Calculated properties

According to MS-PBEl, CsCl-type MnRh (remark: not the ground state) has a net moment of 0.00 μB per atom. At the r2SCAN level, TiV$_2$Sb in #131 shows a lattice constant a of 5.017 Å, a lattice constant c of 4.969 Å, a density of 7.209 g/cm³ and a mean distance to the nearest neighbour of 2.556 Å. According to PET-MAD-S 1.6 (machine-learned potential), CaP$_2$O$_6$ (calcium metaphosphate) in #12 (remark: without LO-TO splitting) has a top optical phonon of 1276 cm⁻¹. According to r2SCAN, thortveitite-type scandium disilicate ((100) biaxial strain, ε$_∥$ = +3%, ε$_⊥$ = 0) has a mean distance to the nearest neighbour of 1.732 Å, a shortest distance from O to its first shell of neighbours of 1.620 Å and a longest distance from O to its first shell of neighbours of 1.654 Å. At the PBEsol level, LiBa$_2$AgSb$_2$ in #187 (remark: without LO-TO splitting) shows a top optical phonon of 342 cm⁻¹. According to HSE06, Sr$_2$CoAuC in #123 has a calculated band gap of 0.00 eV. According to PBEsol, CoNi$_2$CuAl$_4$ in #47 has a volume of 11.9 Å³ per atom. According to r2SCAN, Ag$_5$Zn in #187 has a resistivity times mean free path, ρλ (along c) of 9.851 10⁻¹⁶ Ω m².